DFT results

Formula	Space group	Case	Theory	Remark	Substitutional energy [eV]
Na<sub>2</sub>PdS<sub>2</sub>	Cmc2<sub>1</sub>, orthorhombic	Na-site Pb (7-fold site), 1-in-12 replacement	GGA-PBEsol	-	1.79
SrZnBiF	P4/nmm	S substituting for Bi, 1 in 8	SOGGA	doubtful	-0.92
Li<sub>2</sub>InAlSe<sub>4</sub>	I-42m, tetragonal	In-site Ge, 1-in-4 replacement	r2SCAN+rVV10	-	1.82
SrGaSi	P-6m2	In substituting for Ga, 1 in 8	HSE06 hybrid DFT	-	0.57
AgHg<sub>2</sub>GaS<sub>4</sub>	I-42m, tetragonal	Ag-site Pb, 1-in-4 replacement	DFT-LDA	doubtful: it includes the strain energy of another functional's geometry	0.72
stannite-type CZGeS	-	Ir_Cu, 1/8 substitution	GGA-PBEsol	-	2.54
SrMn<sub>2</sub>Sb<sub>2</sub>	P-3m1, trigonal	Sb-site Si, 1-in-12 replacement	r2SCAN meta-GGA	-	1.34
RbNaZnS<sub>2</sub>	C2/c, monoclinic	Zn-site Ag, 1-in-6 replacement	r2SCAN+D4	-	2.43
Cd5ZnS4Se2	Pmm2	Al substituting for Cd (next to 2 S and 2 Se), 1 in 20	r2SCAN meta-GGA	-	0.14
Ca3LaTi4O12	Pm	V substituting for Ti (site 2 of 2), 1 in 8	r2SCAN meta-GGA	-	1.44
Ga<sub>3</sub>AlN<sub>2</sub>As<sub>2</sub>	P3m1, trigonal	As-site Se (next to 1 Al and 3 Ga), 1-in-8 replacement	PBEsol+D3(BJ)	doubtful: it includes the strain energy of another functional's geometry	-0.45
Hf<sub>4</sub>Zr<sub>2</sub>CN<sub>5</sub>	C2/m, monoclinic	N-site As (site 2 of 3), 1-in-15 replacement	GGA-PBEsol	-	4.93
Hf<sub>3</sub>AlN	Cmcm, orthorhombic	Hf-site Ru (15-fold site), 1-in-18 replacement	rev-vdW-DF2	doubtful: it includes the strain energy of another functional's geometry	1.56
MgZn6Se5Te2	R3m	Fe substituting for Zn (site 2 of 6), 1 in 18	r2SCAN+rVV10	doubtful: it includes the strain energy of another functional's geometry	1.30
rocksalt CdS	-	Cd-site Cr, 1-in-27 replacement	GGA-PBEsol	doubtful	-0.14
Ti<sub>5</sub>Ge<sub>2</sub>Si	Fmmm, orthorhombic	Si-site As, 1-in-4 replacement	GGA-PBEsol	-	-0.72
Hf<sub>6</sub>RhSn<sub>2</sub>	P-62m, hexagonal	Hf-site Sc (13-fold site), 1-in-18 replacement	GGA-PBEsol	-	-0.20
Ge2Sb4Se3Te5	Cm	I substituting for Se (next to 3 Sb), 1 in 9	rVV10	-	0.07
Ti8CN4	P-4m2	Sn substituting for Ti (site 1 of 4), 1 in 16	r2SCAN+rVV10	-	5.27
skippenite (Bi<sub>2</sub>Se<sub>2</sub>Te)	-	Se-site C, 1-in-14 replacement	MACE-MPA-0+D3(BJ) (machine-learned potential)	-	4.58
Cs<sub>3</sub>GaP<sub>2</sub>	P2<sub>1</sub>/c, monoclinic	Ga-site Hg (site 1 of 2), 1-in-8 replacement	SevenNet-l3i5 (machine-learned potential)	-	0.99
L12 NbRu3	Pm-3m	Al substituting for Ru, 1 in 24	r2SCAN+D3(BJ)	doubtful	-1.08
Hf<sub>2</sub>ZrTiN<sub>4</sub>	P4/mmm, tetragonal	N-site C (next to 4 Hf and 2 Zr), 1-in-16 replacement	r2SCAN meta-GGA	-	1.38
Ge<sub>7</sub>Si	Pm, monoclinic	Ge-site Al (site 7 of 7), 1-in-28 replacement	rev-vdW-DF2	doubtful: it includes the strain energy of another functional's geometry	0.08